First-principles data

| crystal | symmetry | system | method | remark | bulk modulus B0 [GPa] |
|---|---|---|---|---|---|
| Pt3Cu4 | No. 160 | - | EAM (force field) | - | 166 |
| Sc4AuCu2Zn | No. 166 | - | PET-MAD-S 1.6 (machine-learned potential) | - | 84 |
| Ag2Cu7 | No. 162 | - | PBEsol | - | 152 |
| VPt5Ag2 | No. 139 | - | PBEsol | - | 221 |
| CsCoS2 | No. 160 | - | r2SCAN | - | 69 |
| MgZnSe2 | No. 123 | - | WC | - | 75 |
| Co3Ag7 | No. 12 | - | MACE-MPA-0 (machine-learned potential) | - | 99 |
| Ni9ZnSb2 | No. 139 | I4/mmm order with 67% unlike pairs | PBEsol | - | 197 |
| Ni3CuO | No. 221 | - | PET-OMat-S (machine-learned potential) | - | 81 |
| PtPdFe3 | No. 107 | - | EAM (force field) | - | 179 |
| SnSSe | No. 186 | - | LDA | doubtful: it relaxed to a cell whose proportions differ from the given one's by over 8% | 50 |
| GaAsO4 | P21/c | on the lattice of ScAsO4 | r2SCAN | - | 141 |
| Nb3Fe2Au | No. 123 | - | PET-OMat-S (machine-learned potential) | - | 181 |
| Ce2PdRh5B2 | I4/mmm | - | MACE-MPA-0 (machine-learned potential) | - | 184 |
| Ta2PdNiSi4 | No. 6 | - | PET-OMat-S (machine-learned potential) | - | 165 |
| GaAl5P4N2 | Cm | - | PET-OMAD-S+D3(BJ) (machine-learned potential) | - | 107 |
| Cr5Ni3 | No. 65 | - | r2SCAN | - | 263 |
| HfZrTi2As2 | No. 63 | - | PBEsol | - | 152 |
| Cu3IrCd8 | No. 221 | on the lattice of Cu3IrIn8 | HSE06 | - | 55 |
| MnSi2 | No. 123 | - | PET-OMat-S (machine-learned potential) | - | 168 |
| Rb3SbF6 | No. 146 | - | SevenNet-l3i5 (machine-learned potential) | - | 26 |
| NaAuCl4 | No. 15 | - | MACE-MPA-0 (machine-learned potential) | - | 8 |
| Co2PdNi6 | C2/m | - | EAM (force field) | - | 174 |
| La2S2HF | No. 187 | on the lattice of La2Se2HF | PET-MAD-S 1.6+D3(BJ) (machine-learned potential) | - | 62 |
| Pd2NiSn | P4/nmm | - | r2SCAN | - | 172 |
| Au3BiTe4 | I4/mmm | - | PET-MAD-S 1.6 (machine-learned potential) | - | 62 |
| CoNi4Fe3 | No. 139 | - | EAM (force field) | - | 149 |
| MnPt6Zn | No. 123 | - | SevenNet-0 (machine-learned potential) | - | 213 |
| Sr3TaN3 | No. 63 | - | SevenNet-0+D3(BJ) (machine-learned potential) | - | 73 |
| ReNi5Al | P4/mmm | - | HSE06 | - | 179 |
| Sc3HfCd4 | No. 123 | - | MACE-MPA-0 (machine-learned potential) | - | 72 |
| MoCo2Pt | No. 139 | - | MACE-MPA-0 (machine-learned potential) | - | 270 |